r2SCAN+rVV10 predicts that a full inhibitor layer of isopropanol (bound by iPrOH → C3H7O* + H*, opening a bond of the surface) on amorphous SiO2 with 4.1 OH per nm² (1.45 nm² cell, 1.4 molecules per nm²) (remark: one more molecule would fit; one patch of a glass that a learned potential made; sensitive to the site; the slab has a lower form; this layer may not form) has an average O-Si bond length to the surface of 1.61 angstrom, a mean Bader (QTAIM) charge of a molecule's largest adsorbed fragment of -0.80 e and a Δμz of the cell relative to the uninhibited surface, with z along the outward normal and positive meaning positive end outward of 0.14 e Å.
DFT (r2SCAN) predicts that ruthenium-site beryllium (Be(Ru)) in B2 RuAl in Pm3̄m, no. 221 (remark: not checked against measurements) has a V_rel of -1.4 Å3, a rate of change of formation energy with (001) in-plane biaxial tensile strain of 21 meV/% and a strain derivative of the defect formation energy under uniaxial tension along [100] of 7 meV/%.
r2SCAN + transition-state theory with r2SCAN vibrations gives interstitial aluminum (Alᵢ) in Al₃Zr in I4/mmm, no. 139 (tetragonal D0₂₃ phase, Pearson symbol tI16) (remark: this method missed its lab check on diffusion in compounds) a log10 D_defect (cm²/s) at 300 °C, in-plane (⊥ c) of -7.4.
r2SCAN + spin-orbit coupling + Boltzmann transport with a constant mean free path predicts that LaSn₂ in Cmmm, no. 65 (crystal structure from r2SCAN, cell edges a, c, b in order of increasing length) (remark: the same calculation in r2SCAN missed its lab check) has an apparent carrier concentration from the magnitude of the mean Hall coefficient at 295 K of 1.83 ×10²² cm⁻³ and a μH/λ at 295 K (mean free path λ in nm) of 1.64 cm²/(V s).
r2SCAN+rVV10 predicts that a slab model of the orthorhombic Pca21 ZrO₂ (010) surface (free-standing, 6 cation layers) (P ∥ c, 1 HCl(ads) per face, 27 Å² cell) (remark: not checked against measurements) has a d_1,2 (cation layers numbered from the surface, mean of both surfaces) of 2.334 angstrom, a d_2,3 (cation layers numbered from the surface, mean of both surfaces) of 2.710 angstrom and a d_3,4 (cation layers numbered from the surface, mean of both surfaces) of 2.348 angstrom.
ωB97M-V//ωB97X-D3(BJ) predicts that the gas-phase ion-pair formation e⁻ + Si(NsBu2) → Si⁻ + NsBu2⁺ (rearranged) + e⁻ (remark: not checked against measurements) has a thermodynamic energy threshold E_thr at 0 K of 7.02 eV.
r2SCAN+rVV10 on rescaled PBEsol geometries predicts that the Ru (404̄1) surface in P6₃/mmc, no. 194 (miscut from (101̄0), no reconstruction, short first interlayer spacing on the terrace, lowest-energy step-edge termination (PBEsol), minimum coordination number 8 at Ru) (remark: not checked against measurements; run without spin, though a magnetic state lies lower) has an E_vac − EF of 4.88 eV. In experiments on Ru (hexagonal close packed, P63/mmc), the work function is 4.71 eV.
PBEsol ΔSCF on r2SCAN+rVV10 geometries predicts that a surface O atom (bonded to H and Al, and to Ti of the adsorbate; donating 2 H bonds to O; 0.2 Å above the adsorbate-free surface's top heavy atom) beside intact adsorbed TiF4 on hydroxylated α-Al₂O₃(0001) surface with 15.3 bridging OH groups per nm² (areal coverage of 0.73 per square nanometer) (remark: its lab check passed, but had no case like this) has an O 1s core-level binding energy (CLBE, from the surface's pre-adsorption vacuum level, aligned to one measured peak) of 536.53 eV and a ΔEB(O 1s) relative to the substrate line of 2.19 eV.
r2SCAN+rVV10 gives the etch step *WOF + *F → WOF2(g) (the W is an adatom, and takes F from the terrace) on W(110) with a terrace F coverage of 3.5 nm⁻² (surface unit cell of 1.13 nm²) a r(W-F) at the TS, bond formed of 2.78 angstrom, an interatomic W-F distance in the activated complex (bond cleaved by the reaction) of 3.28 angstrom and a minimum possible magnitude of the TS imaginary frequency of 82 cm⁻¹.
r2SCAN with semicore states gives an In atom (bonded to 5 O at 2.05 to 2.40 Å) in In-Zn-O in the amorphous phase (In:Zn at. ratio 1:3) (quenched, defect-free, sample ID 2) (remark: such values missed their lab check, which had only other elements; a learned potential made the glass) a C_Q (e²qQ/h) of ¹¹⁵In of -167 MHz.
r2SCAN+rVV10 gives a slab model of the orthorhombic Pca21 HfO₂ (010) surface (free-standing, 2 cation layers) (polar axis along c, 2 O per surface replaced by 2 F each, per 26 Å² cell) (remark: not checked against measurements; the film left that phase as it relaxed, and what it became depends on the search) a mean nearest-neighbor cation–anion distance in cation layer 1 from the surface (two-face average) of 2.081 angstrom.
ωB97X-D3(BJ) gives gaseous LaCl3(C2H4)⁻ (doublet, anion of: trichloro(ethylene)lanthanum) a maximum Hirshfeld net spin (α − β) at any one chlorine centre of 0.02 and a Hirshfeld spin population on the ethylene ligand of 0.71.
a collision-limit estimate on ωB97M(2)//PBE0-D3(BJ) gives the gas-phase reaction AlH(NMe2)2 → Al(NMe2)2 + H (remark: not checked against measurements) a log10 of the upper limit to the high-pressure-limit rate constant (s⁻¹) at 200 °C of -23.6, a log10 of the upper limit to the high-pressure-limit rate constant (s⁻¹) at 300 °C of -16.6 and a log10 of the upper limit to the high-pressure-limit rate constant (s⁻¹) at 400 °C of -11.6.
one-shot HSE06 on r2SCAN+rVV10 orbitals and geometries gives a β-Ga₂O₃(2̄01) slab in vacuum (6 cation layers, bulk space group C2/m) (indexed on a 12.2 × 3.0 × 5.8 Å cell, 2×1 cell, with 2 × (O replaced by 2 F) on each face per 45 Å² cell) (remark: not checked against measurements; the k-mesh can miss a band edge) an Eea relative to the bulk conduction-band edge (mean of both sides) of 5.24 eV.
HISS + one-dimensional multiphonon theory with HSE06 coupling predicts that interstitial nitrogen (Nᵢ) in InGaZnO₄ in P2/m, no. 10 (no cation disorder, net spin moment 1 μB in charge state +2 and 2 μB in charge state +1, charge state +2 being a metastable configuration) (remark: one charge is never the lowest (negative U); the carrier changes its orbital on the way; from an extrapolated curve; other routes probably dominate; such values missed their lab check badly, and real capture can be far faster) has a hole capture cross section by direct multiphonon emission at 300 K for the defect in charge state +1 of 1.5e-21 cm².
HISS predicts that interstitial boron (Bᵢ) in Si (spin magnetic moments of 0 and 1 μB in charge states +1 and 0, respectively) (remark: one charge is never the lowest (negative U)) has a configuration coordinate displacement ΔQ for the +1/0 transition of 4.71 amu^½ Å and a maximum ionic displacement between the +1 and 0 charge states of 0.58 angstrom.
r2SCAN ΔSCF predicts that a Pt atom (bonded to 1 O at 2.12 Å and 9 Pt at 2.74 to 2.86 Å; in the electrode's outer plane) in a stack of monoclinic HfO2(010) between Pt(111) electrodes (remark: atoms' shifts narrowly missed their lab check; one small model of the interface) has a Pt 4f binding energy shift relative to the average peak position in the electrode interior of 0.39 eV.
harmonic transition-state theory on r2SCAN+rVV10//rev-vdW-DF2 predicts that the reaction RhCp(CO)2* → RhCp(CO)* + CO* on Rh(111) (remark: the same calculation in rev-vdW-DF2 missed its lab check on barriers; it probably has a faster way to split; the slab's lower magnetic state isn't used) has a log10 k_fwd (s⁻¹) at 200 °C of 12.3, a log10 k_fwd (s⁻¹) at 300 °C of 12.4, a log10 k_fwd (s⁻¹) at 400 °C of 12.5, a log10 of the reverse rate constant in s⁻¹ at 300 °C, per site at unit coverages of 5.9 and a log10 γ at 300 °C, γ = reaction probability per gas-surface collision of 0.0.
hybrid DFT (HSE06) predicts that non-defect O atom near the interface of a-InGa₃Zn₂O₈ with an a-Al₂O₃ overlayer (2.8 Å into the amorphous InGa3Zn2O8 from interface 2, total charge +1, reaction: O-H → H on another O, sought towards the channel's middle) (remark: one path at one site in one model; the products have a lower arrangement; not checked against measurements) has an ETS − EFS of 0.25 eV and a reaction energy ΔEr (EFS − EIS) of 0.12 eV.
DLPNO-CCSD(T)/CBS//B3LYP-D4 plus ωB97M-V/SMD solvation gives the aqueous cleavage of the Si-O bond of Si(OH)3-OH by HO2⁻ (keeping its O-O bond) (1 M etchant, 3 more waters treated explicitly, associative channel) (remark: this method missed its lab check; the change with temperature is unreliable) a base-10 logarithm of the per-bond Eyring rate in s⁻¹ at 80 °C and an etchant concentration of 1 mol L⁻¹ of 3.7.
CCSD(T)//ωB97X-D3(BJ) predicts that gaseous TaHCl3 (name: trichlorohydridotantalum) (remark: not checked against measurements) has a vertical ionisation energy (VIE) of 7.67 eV, an adiabatic ionization energy of 7.34 eV, an EA (vertical) of 1.35 eV, an AEA of 1.65 eV and an anion VDE of 2.00 eV.
DFT (r2SCAN) predicts that an O vacancy (charge +1; the missing O was bonded to 2 In and 1 Ga; nearest metals In at 1.5 Å, Ga at 2.6 Å, In at 2.7 Å, Zn at 3.2 Å and In at 4.7 Å) in a-In–Ga–Zn–O with cation ratio In:Ga:Zn = 4:1:1 (remark: not checked against measurements; a learned potential made the glass; this form is never the stable one in HSE06) has a second-moment width √M2 of the full In, Ga and H ESR hyperfine envelope of 637.1 mT, an rms width of the whole ESR spectrum from In, Ga and H hyperfine coupling with the dominant nucleus omitted of 9.2 mT and a spin PR (fraction of the ~170-atom supercell) of 0.023.
rev-vdW-DF2//r2SCAN+rVV10 predicts that the reaction HBr(g) → Br(surface) + 1/2 H2(g) on Br adsorbed on clean Au(100), coverage 3.0 nm⁻² (surface unit cell of 1.34 nm²) (remark: r2SCAN+rVV10 missed its lab check) has a mean differential reaction energy over the range from zero to this coverage of -0.84 eV.
r2SCAN+rVV10 gives non-polar orthorhombic (Pbcn) HfO2 with Al on 12.5% of the cation sites and compensating vacancies on 3.12% of the O sites, with the dopants filling adjacent cation planes in turn, normal to the polar phase's c axis (fully relaxed Hf₂₈Al₄O₆₂ supercell) a cell volume normalised by the number of cation sites of 35.14 Å3.